{"formula": "LiNi4Cu7", "sg": "P-1, triclinic", "xc": "r²SCAN", "E_ads(O) − E_ads(OOH) (r²SCAN) [eV]": -2.86}
{"formula": "CuGe2As3", "sg": "Cc, monoclinic", "xc": "r²SCAN", "remark": "−2.45 eV on another face", "E_ads(O) − E_ads(OOH) (r²SCAN) [eV]": -2.15}